DFT results

| Compound | Case | Theory | Remark | Segregation energy from the same defect in bulk NiSi2 (negative if bound) [eV] |
|---|---|---|---|---|
| diffusion of the Ni self-interstitial along the Σ3 (111)[1-10] symmetric tilt grain boundary in fluorite NiSi2 | - | GGA-PBEsol | not checked against measurements | -1.43 |
| diffusion of the Ni self-interstitial along the coincidence interface of Si-terminated NiSi2(111) with Ti-terminated TiN(111) | periodic interface cell with 7:12 surface cells, 10.9° between the lattices, TiN strain -2.8% × -2.8% | RPBE | the same calculation in r2SCAN missed its lab check; an idealized interface | -1.68 |